DFT results

[rVV10] TeOSe (space group P2_1/m, #11), V_Te[0] defect, calculated in a cell of 24 atoms: calculated maximum gap around the Fermi energy = 0.681 eV, calculated gap between the highest occupied and lowest unoccupied levels = 0.681 eV
[HSE06] YZr3Al8 (space group P3m1), neutral Zr-on-Al antisite (site 1 of 4), 36-atom cell: electronic density of states near the Fermi level (within about 0.4 eV) = 0.348 states/eV per atom
[PET-OMat-S (machine-learned potential)] Zr3VMo2Ge4 (space group Amm2): atomic volume = 17.2 Å3/atom
[PBEsol] (100)-oriented Sc2Ni6Si surface (space group C2/m, #12), 8.3-Å-thick slab: surface energy σ = 2.16 J/m^2
[r²SCAN+SOC] Mg3Zn8Al (space group R3m, #160) (remark: doubtful): electronic density of states near the Fermi level (within about 0.4 eV) = 0.251 states/eV per atom
[HISS] Nb2MnSi2 (space group P4/mbm), (100) surface, 9.5 Å film (remark: not the ground state): vacuum work function = 4.09 eV
[GW (G0W0 from HSE06)] K2HfH2F4 (space group Amm2): calculated bandgap energy = 6.84 eV
[PET-MAD-S 1.6+D3(BJ) (machine-learned potential)] Al3GaS4F4 (space group P3m1, #156): elastic modulus C44 = 15.03 GPa, max. Γ phonon freq. (computed cell) = 822.9 cm⁻¹, ΔE_mix vs. P3m1 GaSF and P3m1 AlSF = -1.454 meV per atom, Poisson's ratio (Hill) = 0.256
[r2SCAN] Nb6WAl (space group Pm-3, #200), Ga_Al defect, substituted fraction x = 1/4: lattice parameter a = 5.193 angstrom, average nearest-neighbor distance at the 12-coordinate dopant site = 2.913 angstrom, relative change in volume per atom = -0.137 %
[PBEsol] Cs2As2P (space group Fmmm, #69): formation enthalpy = -0.43 eV/atom
[PBEsol] GaAl5As3Sb3 (space group Pmm2, #25), Si_Sb defect (site 1 of 3), substituted fraction x = 1/6: substitution energy E_sub = 0.90 eV
[HSE06] BaAu2Sn (space group R-3m): electronic density of states near the Fermi level (within about 0.2 eV) = 0.307 states/eV per atom, average vF = 8.979 10⁵ m/s
[r2SCAN] (100)-oriented V2PtSi2 surface (space group P4/mbm, #127), 9.3-Å-thick slab: electronic density of states near the Fermi level (within about 0.2 eV) = 0.783 states/eV per atom
[rVV10] Mg3HfTi2N6 (space group C2/m, #12), N_i[0] defect, calculated in a cell of 48 atoms: total magnetization of the cell = 1 μ_B, largest atomic spin magnetic moment = 0.283 μ_B
[HSE06] Au3Al3Se5S (space group Cm): bulk modulus B = 70 GPa
[HSE06] La2Pd4Ga3Si (space group C222, #21), Si_Ga[0] defect (4-fold site), 30-atom cell, chemical potentials of the pure elements (remark: doubtful: it includes the strain energy of another functional's geometry): E_form = -0.09 eV
[r2SCAN] Mg3Au2Zn2 (space group Cmmm), neutral Au vacancy, 28-atom cell, from the pure elements: E_form = 1.57 eV
[r2SCAN] L12 AuCu3 (space group Pm-3m, #221), vanadium dopant on a copper site, substituted fraction x = 1/24: substitution energy E_sub = 0.49 eV
[r2SCAN] V4ZnGeC2 (space group P-6m2, #187), N_C defect, substituted fraction x = 1/8: electronic density of states near the Fermi level (within about 0.4 eV) = 0.637 states/eV per atom
[mBEEF] MoNi2Si2 (space group P4/mbm, #127), Ni_Mo[0] defect, 30-atom cell, chemical potentials of the pure elements (remark: doubtful: it includes the strain energy of another functional's geometry): E_form = 0.65 eV
[mTASK] TiP2O6F2 (space group P-3m1), sheet, 3 layers: EA = 4.49 eV
[PBEsol] Ti5Te4 (space group I4/m, #87), Co_Ti defect (12-fold site), dopant: Co, 6.67%: electronic density of states near the Fermi level (within about 0.4 eV) = 0.831 states/eV per atom, spin polarization near the Fermi level = -7.98 %, total magnetization of the cell = 1.921 μ_B, largest atomic spin magnetic moment = 1.444 μ_B
[HISS] ε-InSe, Zr_In defect (site 1 of 2), substituted fraction x = 1/16 (remark: doubtful): total magnetization of the cell = 1 μ_B
[HSE06@PBE] Ba2TlPCl2 (space group P-6m2), neutral Tl-on-Ba antisite, 24-atom cell: calculated maximum gap around the Fermi energy = 0.517 eV, calculated gap between the highest occupied and lowest unoccupied levels = 0.517 eV, total magnetization of the cell = 1 μ_B, largest atomic spin magnetic moment = 0.059 μ_B
[HSE06] GaAl2N3 (space group C2/m, #12): atomic volume = 8.6 Å3/atom
[PET-OMat-S+D3(BJ) (machine-learned potential)] Na2UI6 (space group R-3, #148): atomic volume = 38.6 Å3/atom
[rVV10] Nb2MoReS8 (space group Imm2, #44): electronic density of states near the Fermi level (within about 0.4 eV) = 0.541 states/eV per atom
[r²SCAN-L] HfSTe (space group P-3m1), Sb substituting for Te, 1 in 8: electronic density of states near the Fermi level (within about 0.4 eV) = 0.270 states/eV per atom
[SOGGA] (110)-oriented NaSrAs surface (space group F-43m, #216), 10.1-Å-thick slab: EA = 2.64 eV
[HSE06] zinc-blende CdS, Na_Cd defect, substituted fraction x = 1/16: calculated maximum gap around the Fermi energy = 2.215 eV, calculated gap between the highest occupied and lowest unoccupied levels = 0.000 eV; vs observed: undoped CdS (cubic, F-43m): band gap 2.5 eV (direct)
[HISS] MnAs2F12, sheet: EA = 4.96 eV
[PBEsol] (001)-oriented YNiAu surface (space group P2_1/c, #14), 13.7-Å-thick slab: electronic density of states near the Fermi level (within about 0.2 eV) = 0.673 states/eV per atom